When the Mo(cyclo[CCHCHCHCHCH])(C6H6) surface species on (111)-oriented molybdenum is calculated with rev-vdW-DF2, the shortest bond from adsorbate Mo to surface Mo is 2.60 Å, the shortest bond from adsorbate C to surface Mo is 2.24 Å, the shortest bond from adsorbate H to surface Mo is 2.08 Å, the longest C-C bond length within the adsorbate is 1.48 Å and the longest Mo-C bond length within the adsorbate is 2.49 Å.
We ran rev-vdW-DF2 on Mo((CH3)3CN)2(NH3) adsorbed on Mo/N-terminated β-Mo2N(001) (remark: the program warned about an electronic state) and found that its shortest bond from adsorbate Mo to surface Mo is 2.52 Å, its shortest bond from adsorbate N to surface Mo is 2.04 Å, its C-C bond length within the adsorbate is 1.54 Å, its longest Mo-N bond length within the adsorbate is 2.32 Å and its C-N bond length within the adsorbate is 1.46 Å.